{"formula": "cubic LiHgP", "sg": "F-43m, #216", "case": "biaxially strained by +3% in the (111) plane", "xc": "PBE", "energy relative to the unstrained cell [meV/atom]": 11.11, "mean in-plane stress, positive in tension [GPa]": 2.911}